DFT results

Calculations on ordered Hf0.5Zr0.5 (P-6m2) (+2% biaxial strain in the (0001) plane, other dimensions held) with SevenNet-l3i5 (machine-learned potential) (remark: without LO-TO splitting) yield a highest phonon wavenumber at q = 0 (without LO–TO splitting) of 88 cm-1. With r²SCAN, we obtain for SnO2 (P6222) (remark: doubtful) a hole effective mass (harmonic mean over directions) of 6.462 m_e. With RPBE, we obtain for B2 CoAl (Pm-3m) a calculated E_gap of 0.00 eV. When it is measured, the band gap is 0 eV (metallic, no gap). Calculations on ordered ZnSe0.5Te0.5 (Pm) (-1.5% biaxial strain in the (001) plane) with r²SCAN yield a longest Te bond length in the first coordination shell of 2.628 Å and a lattice strain perpendicular to the (001) planes of 0.845 %. Calculations on Al3AsSb2 (P3m1) with PET-MAD-S 1.6+D3(BJ) (machine-learned potential) yield a stiffness matrix element C44 of 28.37 GPa. Calculations on ordered Mg0.4Zn0.6O (Imm2) (-1.5% biaxial strain in the (001) plane) with r²SCAN+D3(BJ) yield a calculated lowest direct bandgap of 2.096 eV. As measured, Mg0.4Zn0.6O (alloy, wurtzite, P63mc) has an optical gap of 4.35 eV (film, 298 K, approximate, excitonic absorption edge, barrier layers, optical transmittance). Calculations on Fe2Co3Ni (P3m1) (+3% biaxial strain in the (11-20) plane) with GGA-PBE yield a lattice strain perpendicular to the (11-20) planes of -2.156 %. With MACE-MPA-0 (machine-learned potential), we obtain for Bi2FeAlO6 (R3) a bulk modulus of 105 GPa.